Computed values

Compound, Space group, System, Theory, Remark, Result
N6 Sc1 Ta3, Ia-3, -, DFT (r2SCAN), -, volume 11.7 Å³ per atom
Ga2 O4 Si1, Pna21, -, hybrid DFT (HSE06), -, calculated bandgap energy 3.41 eV
As3 Ga3 Hg1 Se2 Zn1, P1, -, r2SCAN+rVV10, -, compression modulus 67 GPa
Ca4Cd3ZnHf8O24, Pmc21, (100) surface, DFT (r2SCAN), -, ionization potential (IP) 6.10 eV
Ba2 Ca2 O10 Sn3, Cmce, -, r2SCAN+rVV10, -, mass density 6.16 g cm⁻³; E_hull (compound itself excluded from the hull) 46 meV per atom; cohesive energy 5.42 eV per atom
As4 Hf5(210) surface, I4/m, -, DFT (r2SCAN), -, electron work function 3.85 eV
Mo2 S4 V1, C2/m, -, hybrid DFT (HSE06), -, calculated bandgap energy 0.83 eV
GdAg8Cd3InSn3Te12S4, Pm, -, r2SCAN+rVV10, -, calculated bandgap energy 0.20 eV
As3 Hf1 Zr2, I4/mmm, -, DFT (r2SCAN), -, compression modulus 127 GPa
B1 Cu1 Te2, P-3m1, -, HSE06+D3, -, mass density 6.46 g cm⁻³; E_hull (compound itself excluded from the hull) 310 meV per atom
Ir3 Mn2 Pd2(001) surface, I4/mmm, -, DFT (r2SCAN), "on (001), next to Pd", "energy barrier for dissociating gaseous H2O on the surface (r²SCAN) 0.87 eV; r²SCAN barrier height ΔE‡ for dissociating adsorbed H2O 1.18 eV; r2SCAN saddle-point energy for H2O dissociation 0.87 eV; E_ads(dissociated H2O, adjacent fragments, r2SCAN) 0.20 eV"
HoCo2P2, I4/mmm, -, DFT (r2SCAN), -, heat of formation -1.05 eV per atom
K1 Ni1 S4 V1(001) surface, P42/mnm, nonmagnetic calculation, r2SCAN+U+rVV10, -, surface energy 0.28 J/m2
Al2 Ga1 N5 Si1 Zn1, P21, -, hybrid DFT (HSE06), -, calculated Eg (direct) 4.64 eV; calculated Eg (with SOC) 4.61 eV; E_hull (compound itself excluded from the hull) 15 meV per atom
NiZnAs, F-43m, -, r2SCAN+rVV10, -, volume 14.6 Å³ per atom
Mg2B3, R-3m, -, DFT (r2SCAN), -, volume 10.7 Å³ per atom
K3 Sb1 Se3(110) surface, P213, -, r2SCAN+rVV10, -, surface energy 0.32 J/m2
Ga1 Rh1 Ti6, P-6m2, -, DFT (r2SCAN), -, heat of formation -0.30 eV per atom
Cr2 Ge1 O6, P42/mnm, "double counting: following, kelvin: 600", r2SCAN+DMFT at 600 K, -, "proportion of states on the magnetic ions at the poorer edge of the DMFT band gap, defined as 0 if the gap is absent or set by a broad band 0.00 %"
GeMo3O8, P63mc, -, hybrid DFT (HSE06), -, net magnetization 0.00 Bohr magnetons per atom
Ba2 Cl2 K1 P1, P63/mmc, -, DFT (r2SCAN), -, shear modulus 13 GPa; Young modulus 34 GPa
Ag1 Ca1 N1, I4/mmm, -, r2SCANh, -, calculated Eg (direct) 1.70 eV; calculated Eg (with SOC) 0.65 eV; mass density 4.88 g cm⁻³; E_hull (compound itself excluded from the hull) 109 meV per atom
Al3 Fe3 Ir8 Li2, Pm-3m, -, DFT (r2SCAN), -, compression modulus 233 GPa
Al2 C2 Sr1, Pnma, -, DFT (r2SCAN), -, heat of formation -0.14 eV per atom